First-principles data

PBE+D3(BJ) run on ordered GaTe0.5Se0.5 (P-6m2), -3% biaxial strain in the (0001) plane finished: hole mass (harmonic mean over directions) = 0.238 m_e, energy relative to the unstrained cell = 16.40 meV/atom, mean in-plane stress, positive in tension = -3.272 GPa